Calculated properties

1. SiO2 on Si(001) (model 2), Si atom (bonded to 3 Si at 2.29 to 2.33 Å; 3.9 Å from the defect's centre; 2.9 Å into the Si from the interface) at a Si dangling bond (backed by two O and one Si) (charge +1; at the interface) in a stack: hybrid DFT (HSE06) (remark: one small model of the interface; the defect has rebonded away from its first site) ground-state intrinsic atomic orbital charge q_IAO of Si 0.16 e